Q: What does r²SCAN ΔSCF on r²SCAN+rVV10 geometries give for a surface Zr atom (bonded to 6 O, and to C of the adsorbate; 1.2 Å below the adsorbate-free surface's top heavy atom) beside intact adsorbed 1,3-dimethylimidazol-2-ylidene on hydroxylated m-ZrO2(-111) at a bridging OH coverage of 4.5 nm⁻² (surface coverage 0.75 nm⁻²) (remark: its lab check passed, but had no case like this; a bond of the surface opens; less sure for a transition metal in a compound)?
A: The Zr 3d5/2 relative binding energy (substrate line set to zero) is 0.12 eV, the Zr 3d5/2 BE shift from the substrate line (initial-state part only) is 0.12 eV and the screening component of the substrate-referenced zirconium 3d5/2 binding-energy shift is 0.00 eV.